Computed values

Compound, Symmetry, System, Functional, Result, experiment
rutile (TiO₂), -, -, HSE06, computed direct gap E_g^dir 3.38 eV, smallest direct gap = 3.2 eV (rutile)
tetragonal ScNi₄B₂, #141, -, r²SCAN, density ρ 7.03 g/cm3; energy above the lowest-energy combination of other phases 34 meV/atom; cohesive energy 5.48 eV atom⁻¹; DOS(E_F) 0.44 per eV per atom, -
Cs2WO4, C2, -, r2SCAN+rVV10, modulus of elasticity in shear 9.4 GPa; Young modulus 24.7 GPa, -
orthorhombic MgMnTe₂, #44, -, r2SCAN+rVV10, maximum magnetic moment on an individual atom 4.43 μB; spontaneous magnetization 0.00 T; energy advantage of parallel spin alignment over the best alternative arrangement -75 meV per magnetic atom, -
monoclinic CsSn, #15, "temperature: 300, doping: 20", r²SCAN, "conductivity effective mass at an electron concentration of 10²⁰ cm⁻³ and 300 K 0.63 m₀; n-type Fermi surface complexity factor N_v*K* at 10²⁰ cm⁻³ and 300 K 3.4; doping-optimised n-type power factor along the most favourable axis at 300 K for a 10 fs scattering time 13.0 μW/(cm K²); conductivity effective mass at a hole concentration of 10²⁰ cm⁻³ and 300 K 3.02 m₀; Fermi surface complexity factor at 300 K for a hole concentration of 10²⁰ cm⁻³ 0.9; p-type PF_max (best axis, 300 K, τ = 10 fs) 10.1 μW/(cm K²)", -
tetragonal CaRu₄B₄, #86, -, PBE, bulk modulus K 214 GPa, -
tetragonal Li₂BeP₄O₁₂, #114, -, the Bethe-Salpeter equation (on r2SCAN's bands), S_1 exciton binding energy (BSE) 1.523 eV; first bright exciton energy above S_1 726 meV; E(first non-dark singlet) − E(S_1) 0.000 meV; first bright exciton's total oscillator strength 0.28 per nm³; polarization-maximized oscillator strength of the lowest bright excitonic transition 0.4 per nm³; E(S_1) − E(T_1) 245.4 meV, -
T2-phase Nb₅GeB₂, -, -, r²SCAN, density ρ 8.04 g/cm3; cohesive energy 6.73 eV atom⁻¹; DOS(E_F) 0.37 per eV per atom, -
orthorhombic ScNiSi₃, #65, -, PBE, bulk modulus K 126 GPa, -
rhombohedral SrBeC₄, #155, -, r²SCAN, E_f 0.19 eV atom⁻¹, -
rhombohedral Yb₃LuMg₃Al, #166, -, r²SCAN, density ρ 6.27 g/cm3; energy above the lowest-energy combination of other phases 31 meV/atom; cohesive energy 2.55 eV atom⁻¹; DOS(E_F) 0.82 per eV per atom, -
tetragonal SmZn₂Ga₂, #139, -, r²SCAN, density ρ 7.60 g/cm3; energy above the lowest-energy combination of other phases -41 meV/atom; DOS(E_F) 0.25 per eV per atom, -